DFT results

r2SCAN + spin-orbit coupling run on monoclinic La3ONS2 in C2/m, No. 12, mobile electrons finished: Seebeck coefficient (1e+18 cm⁻³ doping, 600 K) = -642 μV/K, Seebeck coefficient (1e+19 cm⁻³ doping, 600 K) = -445 μV/K, Seebeck coefficient (1e+20 cm⁻³ doping, 600 K) = -254 μV/K, Seebeck coefficient (1e+21 cm⁻³ doping, 600 K) = -100 μV/K